Relaxed structures from a DFT study of cyclo[CH(SiH)CHCHCHCH] adsorbed on Mo/Si-terminated tetragonal MoSi2(110)

They can include metastable forms and reference structures, such as a clean host or a free molecule. Learned potentials proposed many of the starting structures, and made any amorphous part.

A slab (C5H6Mo28Si57), relaxed in rev-vdW-DF2 with the first 42 atoms held:
96
Lattice="12.0174 0 0 -6.0044 10.4182 0 0 0 25" pbc="T T F"
Si 10.746 0.245 6
Mo 8.155 0.744 6
Si 5.564 1.243 6
Si 3.021 1.733 6
Mo 0.43 2.232 6
Si 9.857 2.732 6
Si 7.314 3.222 6
Mo 4.723 3.721 6
Si 2.132 4.22 6
Si -0.411 4.71 6
Mo -3.002 5.209 6
Si 6.424 5.708 6
Si 3.881 6.198 6
Mo 1.29 6.697 6
Si -1.301 7.197 6
Si -3.844 7.686 6
Mo 5.583 8.186 6
Si 2.992 8.685 6
Si 0.449 9.175 6
Mo -2.142 9.674 6
Si -4.733 10.173 6
Mo 0 0 8.274
Si 9.426 0.499 8.274
Si 6.884 0.989 8.274
Mo 4.293 1.488 8.274
Si 1.702 1.988 8.274
Si -0.841 2.477 8.274
Mo 8.585 2.977 8.274
Si 5.994 3.476 8.274
Si 3.451 3.966 8.274
Mo 0.86 4.465 8.274
Si -1.731 4.964 8.274
Si 7.744 5.454 8.274
Mo 5.153 5.953 8.274
Si 2.562 6.452 8.274
Si 0.019 6.942 8.274
Mo -2.572 7.441 8.274
Si 6.854 7.941 8.274
Si 4.312 8.431 8.274
Mo 1.721 8.93 8.274
Si -0.871 9.429 8.274
Si -3.413 9.919 8.274
Mo 8.156 0.751 10.543
Si 5.555 1.25 10.548
Mo 0.433 2.224 10.527
Mo 4.721 3.722 10.508
Mo 9.014 5.204 10.525
Mo 1.29 6.7 10.508
Mo 5.588 8.201 10.528
Mo -2.141 9.672 10.517
Si 10.762 0.247 10.555
Si 3.017 1.735 10.568
Si 9.863 2.734 10.568
Si 7.303 3.23 10.571
Si 2.136 4.226 10.564
Si -0.411 4.712 10.568
Si 6.425 5.71 10.572
Si 3.881 6.197 10.567
Si -1.302 7.194 10.565
Si -3.845 7.684 10.572
Si 2.99 8.675 10.571
Si 0.443 9.17 10.573
Si -4.727 10.177 10.588
Si 9.447 0.394 12.743
Mo 4.29 1.496 12.709
Mo 0.865 4.468 12.712
Mo 5.156 5.96 12.717
Mo -2.574 7.43 12.72
Mo 1.706 8.924 12.732
Mo 12.005 0.016 12.822
Si 6.834 0.977 12.765
Si 1.704 2.033 12.825
Si -0.822 2.503 12.816
Mo 8.598 2.948 12.761
Si 5.962 3.479 12.839
Si 3.483 3.961 12.823
Si -1.746 4.969 12.836
Si 7.769 5.432 12.845
Si 2.532 6.464 12.824
Si 0.037 6.936 12.807
Si 6.833 7.947 12.827
Si 4.334 8.378 12.837
Si -0.908 9.429 12.847
Si -3.367 9.906 12.821
Si 8.607 1.482 14.777
C -0.472 0.879 15.215
C 6.133 10.009 15.241
H 0.109 1.793 15.331
H -4.812 9.846 15.355
H 7.481 1.012 15.67
C 10.158 0.784 15.784
C 5.132 9.079 15.767
H 5.286 8.004 15.861
C 4.001 9.752 16.103
H 3.082 9.309 16.488
H 10.084 1.429 16.684

A slab (C5H6Mo28Si57), relaxed in rev-vdW-DF2 with the first 42 atoms held:
96
Lattice="12.0174 0 0 -6.0044 10.4182 0 0 0 25" pbc="T T F"
Si 10.746 0.245 6
Mo 8.155 0.744 6
Si 5.564 1.243 6
Si 3.021 1.733 6
Mo 0.43 2.232 6
Si 9.857 2.732 6
Si 7.314 3.222 6
Mo 4.723 3.721 6
Si 2.132 4.22 6
Si -0.411 4.71 6
Mo -3.002 5.209 6
Si 6.424 5.708 6
Si 3.881 6.198 6
Mo 1.29 6.697 6
Si -1.301 7.197 6
Si -3.844 7.686 6
Mo 5.583 8.186 6
Si 2.992 8.685 6
Si 0.449 9.175 6
Mo -2.142 9.674 6
Si -4.733 10.173 6
Mo 0 0 8.274
Si 9.426 0.499 8.274
Si 6.884 0.989 8.274
Mo 4.293 1.488 8.274
Si 1.702 1.988 8.274
Si -0.841 2.477 8.274
Mo 8.585 2.977 8.274
Si 5.994 3.476 8.274
Si 3.451 3.966 8.274
Mo 0.86 4.465 8.274
Si -1.731 4.964 8.274
Si 7.744 5.454 8.274
Mo 5.153 5.953 8.274
Si 2.562 6.452 8.274
Si 0.019 6.942 8.274
Mo -2.572 7.441 8.274
Si 6.854 7.941 8.274
Si 4.312 8.431 8.274
Mo 1.721 8.93 8.274
Si -0.871 9.429 8.274
Si -3.413 9.919 8.274
Mo 8.166 0.746 10.506
Mo 4.717 3.707 10.544
Mo -3.005 5.215 10.506
Mo 1.289 6.711 10.506
Mo 5.581 8.166 10.499
Mo -2.14 9.676 10.509
Si 10.744 0.232 10.579
Si 5.585 1.234 10.55
Si 3.016 1.733 10.565
Mo 0.424 2.252 10.648
Si 9.857 2.74 10.569
Si 7.312 3.221 10.555
Si 2.125 4.231 10.579
Si -0.409 4.729 10.578
Si 6.428 5.701 10.562
Si 3.88 6.2 10.555
Si -1.299 7.203 10.555
Si -3.847 7.683 10.553
Si 3.001 8.69 10.555
Si 0.449 9.185 10.561
Si -4.737 10.154 10.566
Mo 4.302 1.479 12.728
Mo 8.574 2.998 12.699
Mo 5.155 5.935 12.709
Mo -2.571 7.441 12.703
Mo 1.725 8.956 12.702
Mo 6.002 10.309 12.71
Si 9.404 0.499 12.828
Si 6.913 1.007 12.819
Si 6.009 3.466 12.797
Si 3.426 4.063 12.814
Mo 0.899 4.629 12.817
Si -1.738 4.957 12.785
Si 7.773 5.458 12.818
Si 2.566 6.519 12.781
Si 0.015 7.008 12.792
Si 6.837 7.905 12.792
Si 4.322 8.395 12.803
Si -0.89 9.44 12.827
Si -3.382 9.889 12.796
Si 1.755 1.889 12.895
Si -0.97 2.417 12.985
C 1.185 1.952 14.774
C -0.222 2.591 14.784
Si 3.975 2.675 14.852
C 0.074 4.062 14.941
C 1.46 4.26 15.139
H 1.22 0.943 15.222
H -0.69 4.763 15.287
C 2.146 2.941 15.454
H 1.857 5.194 15.545
H -0.897 2.175 15.554
H 4.87 3.33 15.876
H 2.155 2.799 16.557

A slab (C5H6Mo28Si57), relaxed in rev-vdW-DF2 with the first 42 atoms held:
96
Lattice="12.0174 0 0 -6.0044 10.4182 0 0 0 25" pbc="T T F"
Si 10.746 0.245 6
Mo 8.155 0.744 6
Si 5.564 1.243 6
Si 3.021 1.733 6
Mo 0.43 2.232 6
Si 9.857 2.732 6
Si 7.314 3.222 6
Mo 4.723 3.721 6
Si 2.132 4.22 6
Si -0.411 4.71 6
Mo -3.002 5.209 6
Si 6.424 5.708 6
Si 3.881 6.198 6
Mo 1.29 6.697 6
Si -1.301 7.197 6
Si -3.844 7.686 6
Mo 5.583 8.186 6
Si 2.992 8.685 6
Si 0.449 9.175 6
Mo -2.142 9.674 6
Si -4.733 10.173 6
Mo 0 0 8.274
Si 9.426 0.499 8.274
Si 6.884 0.989 8.274
Mo 4.293 1.488 8.274
Si 1.702 1.988 8.274
Si -0.841 2.477 8.274
Mo 8.585 2.977 8.274
Si 5.994 3.476 8.274
Si 3.451 3.966 8.274
Mo 0.86 4.465 8.274
Si -1.731 4.964 8.274
Si 7.744 5.454 8.274
Mo 5.153 5.953 8.274
Si 2.562 6.452 8.274
Si 0.019 6.942 8.274
Mo -2.572 7.441 8.274
Si 6.854 7.941 8.274
Si 4.312 8.431 8.274
Mo 1.721 8.93 8.274
Si -0.871 9.429 8.274
Si -3.413 9.919 8.274
Mo 8.157 0.751 10.509
Mo 4.72 3.723 10.499
Mo 9.014 5.199 10.547
Si 3.877 6.199 10.549
Mo 1.291 6.711 10.506
Mo 5.581 8.168 10.494
Mo -2.145 9.676 10.511
Si 10.745 0.229 10.568
Si 5.571 1.241 10.561
Si 3.028 1.739 10.571
Si 9.864 2.734 10.567
Si 7.292 3.222 10.553
Si 2.136 4.239 10.58
Si -0.402 4.72 10.581
Si 6.422 5.703 10.552
Si -1.302 7.207 10.561
Si -3.85 7.685 10.56
Si 2.998 8.688 10.55
Si 0.444 9.186 10.558
Si -4.734 10.159 10.576
Mo 0.445 2.248 10.651
Mo 4.323 1.493 12.701
Mo 8.582 2.987 12.728
Mo 5.14 5.935 12.694
Mo -2.581 7.453 12.716
Mo 1.724 8.954 12.693
Mo 5.99 10.308 12.711
Si 9.391 0.49 12.802
Si 6.915 1.009 12.831
Si 5.968 3.487 12.829
Si 3.457 3.957 12.788
Mo 0.881 4.631 12.819
Si -1.676 5.064 12.819
Si 7.72 5.452 12.795
Si 2.586 6.501 12.785
Si 0.039 7.009 12.79
Si 6.829 7.9 12.797
Si 4.318 8.401 12.791
Si -0.894 9.438 12.816
Si -3.391 9.909 12.823
Si -0.927 2.395 12.895
Si 1.806 1.891 12.977
C -0.366 2.25 14.772
C 1.177 2.322 14.778
C 1.448 3.799 14.938
Si 9.328 3.956 14.858
C 0.233 4.496 15.14
H 11.247 1.325 15.223
H 2.418 4.165 15.284
H 1.651 1.685 15.547
C -0.891 3.524 15.457
H 0.211 5.508 15.55
H 8.746 4.907 15.876
H -0.949 3.395 16.559

A slab (C5H6Mo28Si57), relaxed in rev-vdW-DF2 with the first 42 atoms held:
96
Lattice="12.0174 0 0 -6.0044 10.4182 0 0 0 25" pbc="T T F"
Si 10.746 0.245 6
Mo 8.155 0.744 6
Si 5.564 1.243 6
Si 3.021 1.733 6
Mo 0.43 2.232 6
Si 9.857 2.732 6
Si 7.314 3.222 6
Mo 4.723 3.721 6
Si 2.132 4.22 6
Si -0.411 4.71 6
Mo -3.002 5.209 6
Si 6.424 5.708 6
Si 3.881 6.198 6
Mo 1.29 6.697 6
Si -1.301 7.197 6
Si -3.844 7.686 6
Mo 5.583 8.186 6
Si 2.992 8.685 6
Si 0.449 9.175 6
Mo -2.142 9.674 6
Si -4.733 10.173 6
Mo 0 0 8.274
Si 9.426 0.499 8.274
Si 6.884 0.989 8.274
Mo 4.293 1.488 8.274
Si 1.702 1.988 8.274
Si -0.841 2.477 8.274
Mo 8.585 2.977 8.274
Si 5.994 3.476 8.274
Si 3.451 3.966 8.274
Mo 0.86 4.465 8.274
Si -1.731 4.964 8.274
Si 7.744 5.454 8.274
Mo 5.153 5.953 8.274
Si 2.562 6.452 8.274
Si 0.019 6.942 8.274
Mo -2.572 7.441 8.274
Si 6.854 7.941 8.274
Si 4.312 8.431 8.274
Mo 1.721 8.93 8.274
Si -0.871 9.429 8.274
Si -3.413 9.919 8.274
Mo 0.432 2.231 10.499
Mo 4.716 3.725 10.502
Mo -3.002 5.21 10.513
Mo 1.293 6.704 10.519
Mo 5.589 8.185 10.505
Mo -2.141 9.673 10.523
Si 10.75 0.247 10.561
Mo 8.145 0.747 10.583
Si 5.557 1.254 10.572
Si 3.007 1.737 10.56
Si 9.866 2.734 10.57
Si 7.316 3.228 10.585
Si 2.131 4.215 10.561
Si -0.413 4.71 10.561
Si 6.431 5.708 10.564
Si 3.882 6.202 10.554
Si -1.294 7.193 10.571
Si -3.842 7.685 10.569
Si 2.994 8.681 10.584
Si 0.45 9.172 10.598
Si -4.724 10.171 10.562
Mo 4.274 1.511 12.707
Mo 0.852 4.461 12.707
Mo 5.144 5.954 12.707
Mo -2.567 7.43 12.719
Mo -5.99 10.415 12.703
Si 9.463 0.509 12.836
Si 1.667 1.99 12.817
Si -0.804 2.461 12.825
Mo 8.6 2.996 12.783
Si 5.962 3.512 12.793
Si 3.469 3.966 12.816
Si -1.752 4.955 12.813
Si 7.764 5.457 12.835
Si 2.544 6.379 12.787
Si 0.071 6.934 12.828
Si 6.833 7.926 12.821
Si 4.375 8.436 12.785
Mo 1.77 8.912 12.839
Si -3.388 9.928 12.837
Si 6.753 0.872 12.867
Si -0.942 9.405 12.859
Si 7.553 1.936 14.816
C 1.668 8.529 15.238
H 3.639 9.522 15.238
C 2.554 9.64 15.211
H 2.017 7.498 15.292
H 6.418 2.623 15.547
C 7.903 0.374 15.927
C 0.433 8.965 15.888
H -0.455 8.341 15.999
C 0.567 10.243 16.324
H 5.799 0.417 16.815
H 8.525 0.717 16.774

A slab (C5H6Mo28Si57), relaxed in rev-vdW-DF2 with the first 42 atoms held:
96
Lattice="12.0174 0 0 -6.0044 10.4182 0 0 0 25" pbc="T T F"
Si 10.746 0.245 6
Mo 8.155 0.744 6
Si 5.564 1.243 6
Si 3.021 1.733 6
Mo 0.43 2.232 6
Si 9.857 2.732 6
Si 7.314 3.222 6
Mo 4.723 3.721 6
Si 2.132 4.22 6
Si -0.411 4.71 6
Mo -3.002 5.209 6
Si 6.424 5.708 6
Si 3.881 6.198 6
Mo 1.29 6.697 6
Si -1.301 7.197 6
Si -3.844 7.686 6
Mo 5.583 8.186 6
Si 2.992 8.685 6
Si 0.449 9.175 6
Mo -2.142 9.674 6
Si -4.733 10.173 6
Mo 0 0 8.274
Si 9.426 0.499 8.274
Si 6.884 0.989 8.274
Mo 4.293 1.488 8.274
Si 1.702 1.988 8.274
Si -0.841 2.477 8.274
Mo 8.585 2.977 8.274
Si 5.994 3.476 8.274
Si 3.451 3.966 8.274
Mo 0.86 4.465 8.274
Si -1.731 4.964 8.274
Si 7.744 5.454 8.274
Mo 5.153 5.953 8.274
Si 2.562 6.452 8.274
Si 0.019 6.942 8.274
Mo -2.572 7.441 8.274
Si 6.854 7.941 8.274
Si 4.312 8.431 8.274
Mo 1.721 8.93 8.274
Si -0.871 9.429 8.274
Si -3.413 9.919 8.274
Mo 8.151 0.725 10.525
Mo 0.429 2.234 10.511
Mo 4.727 3.722 10.504
Mo -2.998 5.221 10.526
Mo 1.306 6.71 10.525
Mo 5.58 8.18 10.522
Si 0.475 9.166 10.518
Si -4.752 10.177 10.549
Si 10.736 0.249 10.563
Si 5.565 1.256 10.58
Si 3.02 1.739 10.588
Si 9.857 2.733 10.561
Si 7.311 3.224 10.563
Si 2.134 4.217 10.559
Si -0.416 4.71 10.577
Si 6.432 5.702 10.574
Si 3.885 6.191 10.575
Si -1.295 7.186 10.563
Si -3.86 7.686 10.581
Si 3.004 8.678 10.585
Mo -2.153 9.666 10.552
Si -0.75 9.453 12.647
Mo 11.982 0.012 12.713
Mo 8.584 2.975 12.703
Mo 0.867 4.471 12.714
Mo 5.156 5.926 12.723
Si 9.386 0.506 12.825
Mo 4.287 1.481 12.758
Si 1.646 2.005 12.846
Si -0.832 2.482 12.814
Si 5.971 3.472 12.815
Si 3.472 3.941 12.801
Si 7.798 5.454 12.848
Si 2.556 6.418 12.833
Si 0.04 6.901 12.79
Mo -2.546 7.471 12.78
Si 4.353 8.422 12.827
Mo 1.704 8.923 12.825
Si -3.541 9.979 12.835
Si 6.921 1.03 12.852
Si -1.765 4.966 12.86
Si 6.805 7.943 12.862
H -2.452 7.73 14.63
Si -1.992 9.415 14.555
C 0.744 8.419 15.194
H 0.759 7.337 15.315
C 1.919 9.208 15.261
H 2.913 8.787 15.421
C 7.535 0.109 15.771
C -0.414 9.227 15.752
H 8.226 0.945 15.884
C 6.21 0.131 16.064
H 5.648 0.995 16.417
H -0.821 8.712 16.642
